First-principles data

Ga₅Sb₃Se₃ (Pmm2, no. 25) was studied in DFT-PBEsol (remark: doubtful: the gap is so narrow that the bands may be crossed or inverted), where its calculated electronic band gap equals 0.04 eV.
Within DD-RSH-CAM, NaScCdF6 (P3) is found to have a calculated electronic band gap of 11.01 eV.